Calculated properties

formula  system  theory  remark  lowest bound-state energy found, referenced to the separated reactants [eV]  reaction energy from the most strongly bound state found to the separated products [eV]
fluorinated β-Ga2O3(010), with 11.6 F per nm²  ligand transfer F* + Hhfac → hfac* + HF, which hands hfac to a top Ga atom (originally bonded to 3 F and 2 O), 1.37 nm² cell  r2SCAN+rVV10  not checked against measurements; the surface is metastable, as it has a lower form  -2.15  1.10